First-principles data

Formula, System, Functional, Remark, Result
H₂O* ⟶ OH* + H* at the Si-terminated (011) facet of IrSi (lattice constants b < a < c), -, RPBE//rev-vdW-DF2, not checked against measurements, reaction energy for separately adsorbed reactants and products -0.87 eV
clean (110) surface of molybdenum, "reaction [C5H13O2Si]* + Mo(PhEt)2 → [C5H13O2Si]Mo(PhEt)* + PhEt (Mo(PhEt)2 = bis(ethylbenzene)molybdenum) at a full inhibitor layer of trimethoxy(propyl)silane (bound by Si(nPr)(OMe)3 → SiC5H13O2* + CH2O* + ½ H2; 2.0 per nm²), lateral cell area: 1.54 nm²", optB88-vdW//r2SCAN+rVV10, not checked against measurements, reaction energy between isolated reactants and isolated products 0.84 eV
the reaction Ti(CH3NCH2)* → Ti* + CH3NCH2* on Al-terminated Al3Ti(110), -, RPBE//rev-vdW-DF2, this method puts whole depositions too far uphill, reaction energy for separately adsorbed reactants and products 1.35 eV
the reaction Cu(C2H4)* → Cu* + C2H4* on Al-terminated θ-CuAl2(001), -, r2SCAN+rVV10//rev-vdW-DF2, this method puts whole depositions too far uphill; the surface itself rearranges, reaction energy for separately adsorbed reactants and products -0.36 eV
detachment of a C atom from a C6* chain to give CCCCC* + C* on Al₃Ta(110) with Al termination, chain-C6: a chain of bare carbon atoms, RPBE//rev-vdW-DF2, not checked against measurements, reaction energy for separately adsorbed reactants and products 0.92 eV
*WCl₆ → *WCl₅ + *Cl over W(110), -, rev-vdW-DF2, this method puts whole depositions too far uphill, reaction energy for separately adsorbed reactants and products -3.97 eV
Al–I scission step Al(C5H7O2)I* → Al(C5H7O2)* + I* (C5H7O2 = acetylacetonate) on Al/Ir-terminated IrAl(110), acac: acetylacetonate, RPBE//rev-vdW-DF2, this method puts whole depositions too far uphill, reaction energy for separately adsorbed reactants and products -1.14 eV
glassy HfO₂, "reaction Hf-O + H2 → Hf-H + H-O of one molecule with one Hf-O bond, on average for 3 bonds taken as representative", PBE0-D3(BJ) on r2SCAN+rVV10 geometries, the same calculation in r2SCAN+rVV10 missed its lab check on reaction energies; a learned potential made the glass; the search is unsure in glasses with a metal; at some sites the attacked bond doesn't fully break, "reaction energy ΔE referenced to the isolated molecule and the bare glass, negative if favorable 1.69 eV"